{"formula": "bcc Mo Σ23 asymmetric GB (40.5°, (5 -14 3)/(-5 -13 6)) with an interstitial C atom", "case": "site ranked 69 of 82 from the most stable by a learned potential, 0.66 solute atoms per nm²", "xc": "r2SCAN", "remark": "not checked against measurements", "energy of segregation from the most favorable bulk Mo site (negative for exothermic segregation) [eV]": -0.17}